Calculated properties

Q: What does PET-OMat-S (machine-learned potential) give for IrNiSi in P4/nmm?
A: The bulk modulus B_0 is 220 GPa.

Task: estimate the GGA-PBEsol result for a neutral C interstitial in VW in Fd-3m (V-rich limit, 32-atom supercell).
Answer: formation enthalpy 0.4 eV

Q: What does HISS give for a neutral Sb antisite on the Pd site in Pd₂Sn₄Sb in R-3m (28-atom host supercell)?
A: The electronic density of states near the Fermi level (within about 0.4 eV) is 0.340 states/eV per atom.

Task: estimate the DD-r2SCANH result for YLuO₃ in R-3.
Answer: calculated maximum bandgap in the neighbourhood of the Fermi energy 7.101 eV and calculated highest occupied to lowest unoccupied eigenvalue gap 7.101 eV

Q: What does OFR2 give for a neutral Al-on-Ir antisite in IrAgCu2Al4 in P3m1 (32-atom cell)?
A: The electronic density of states near the Fermi level (within about 0.4 eV) is 0.260 states/eV per atom.

Q: What does OFR2 give for C49 TiSi2 in Cmcm?
A: The electronic density of states near the Fermi level (within about 0.4 eV) is 0.283 states/eV per atom.

Task: estimate the GGA-PBEsol result for the ordered SrS₀.₂Se₀.₈ (1 0 0) surface in I4/mmm (d_slab = 8.7 Å).
Answer: surface energy σ 0.8 J m-2

Q: What does r2SCAN meta-GGA give for a neutral Zn vacancy in TaPd₉Zn₂ in P4/mmm (48-atom host supercell)?
A: The average outward breathing displacement of the defect's nearest neighbours is -0.001 angstrom and the maximum host-atom displacement is 0.033 angstrom.

Task: estimate the GGA-PBEsol result for ordered Sr₃.₅Ca₀.₅NiS₆ in R32.
Answer: m_e* 0.65 m0

Task: estimate the LDA (VWN) result for TiAl₂Cu₂ in R-3m.
Answer: electronic density of states near the Fermi level (within about 0.4 eV) 0.674 states/eV per atom

Task: estimate the HSE06 hybrid DFT result for Pt₄NiAu in P4/mmm.
Answer: electronic density of states near the Fermi level (within about 0.2 eV) 0.471 states/eV per atom and max. atomic spin moment m_s 1.319 μB

Q: What does GGA-PBEsol give for CaMgNbN3 in C2?
A: The E_form is -1.2 eV per atom.

Task: estimate the GGA-PBEsol result for substitutional Pd on the Ru site (site 3 of 7) in Ru₇Ir₅ in P3m1 (with 3.57% palladium).
Answer: electronic density of states near the Fermi level (within about 0.4 eV) 0.897 states/eV per atom

Q: What does GGA-PBEsol give for substitutional Mg on the In site (site 2 of 2) in CaIn₂SnTe₄ in P2/m (sublattice concentration 1/8)?
A: The electronic density of states near the Fermi level (within about 0.4 eV) is 0.386 states/eV per atom.

Task: estimate the vdW-DF-C09 result for the Pd₈Sn (1 1 0) surface in I4/mmm (d_slab = 5.9 Å).
Answer: electronic density of states near the Fermi level (within about 0.2 eV) 1.261 states/eV per atom

Task: estimate the HSE06 hybrid DFT result for Ta₂Ru in I4/mmm (remark: doubtful: it includes the strain energy of another functional's geometry).
Answer: E_form -0.4 eV per atom

Q: What does r2SCAN+D3(BJ)+SOC give for La2Ir3PtSn4 in P-4m2?
A: The electronic density of states near the Fermi level (within about 0.4 eV) is 0.610 states/eV per atom.

Task: estimate the HSE06 hybrid DFT result for the (100) surface of IrAl3 in P42/mnm (9.8 Å film).
Answer: work function 4.5 eV

Q: What does r2SCAN meta-GGA give for substitutional Hf on the Mo site in D019 MoCo₃ (sublattice concentration 1/6)?
A: The electronic density of states near the Fermi level (within about 0.4 eV) is 0.679 states/eV per atom, the electron spin polarization in an energy window around E_F is -6.60 %, the total spin moment m_s of the cell is 9.116 μB and the max. atomic spin moment m_s is 0.758 μB.

Q: What does SOGGA give for substitutional As on the Se site (site 1 of 2) in Mg₃Se₂Te in Cc (sublattice concentration 1/16)?
A: The total spin moment m_s of the cell is 1 μB and the max. atomic spin moment m_s is 0.273 μB.

Q: What does HSE06 hybrid DFT give for substitutional Li on the Pd site in Ba₄Pd₃ in I-43d (sublattice concentration 1/12)?
A: The electronic density of states near the Fermi level (within about 0.4 eV) is 0.498 states/eV per atom.

Q: What does r2SCAN meta-GGA give for the Hf₅Zr₂N₂ (0 1 0) surface in C2/m (d_slab = 4.4 Å)?
A: The surface energy σ is 1.6 J m-2.

Q: What does GGA-PBEsol give for the La₃Al₄Ge₂ (0 1 0) surface in C2/m (d_slab = 4.3 Å)?
A: The surface energy σ is 1.2 J m-2.

Q: What does r2SCAN meta-GGA give for Co substituting for Ru (site 2 of 4) in Ru7Ni3 in P-6m2 (14.3% Co)?
A: The electronic density of states near the Fermi level (within about 0.4 eV) is 1.088 states/eV per atom, the electron spin polarization in an energy window around E_F is -23.55 %, the total spin moment m_s of the cell is 3.634 μB and the max. atomic spin moment m_s is 1.732 μB.

Task: estimate the rev-vdW-DF2 result for substitutional Nb on the W site in D019 WIr₃ in P6₃/mmc (sublattice concentration 1/6).
Answer: electronic density of states near the Fermi level (within about 0.4 eV) 0.529 states/eV per atom

Q: What does r2SCAN meta-GGA give for substitutional Si on the Sb site in Ca₃InNSb₂ in Immm (sublattice concentration 1/10)?
A: The a is 4.593 angstrom, the unit-cell edge length b is 4.725 angstrom, the lattice parameter c is 15.89 angstrom, the mean distance between the dopant and its 9 nearest neighbours is 3.165 angstrom and the change in cell volume per atom is -0.753 %.

Task: estimate the r2SCAN meta-GGA result for a neutral Ru vacancy (site 2 of 2) in Ru3CoRh2Al6 in Cmmm (36-atom cell).
Answer: electronic density of states near the Fermi level (within about 0.4 eV) 0.417 states/eV per atom

Task: estimate the GGA-PBEsol result for the Au₃Cu (1 1 0) surface in Pmmm (d_slab = 8.1 Å).
Answer: calculated E_gap 0.0 eV
Measurements on bulk Au3Cu (ordered L1_2, Pm-3m) find a band gap of 0 eV (metallic, no gap).

Q: What does HSE06 hybrid DFT give for the Sc₅Pt₄Sn (1 0 1) surface in P4/mmm (d_slab = 12.8 Å) (remark: doubtful: it includes the strain energy of another functional's geometry)?
A: The surface energy σ is 1.6 J m-2.

Task: estimate the r2SCAN+SOC result for the AlB₃As₄ (11-20) surface in R3m (d_slab = 8.7 Å).
Answer: IP 5.2 eV

Task: estimate the TM result for the AuSnSb (0 0 1) surface in P2₁3 (d_slab = 6.6 Å) (remark: doubtful: it includes the strain energy of another functional's geometry).
Answer: surface energy σ 0.6 J m-2

Q: What does r2SCAN meta-GGA give for substitutional Cd on the Cu site (site 2 of 2) in kesterite-type Cu₂ZnGeTe₄ (with 10% cadmium)?
A: The a is 6.080 angstrom, the lattice parameter c is 12.05 angstrom, the mean distance between the dopant and its 4 nearest neighbours is 2.815 angstrom and the change in cell volume per atom is 2.429 %.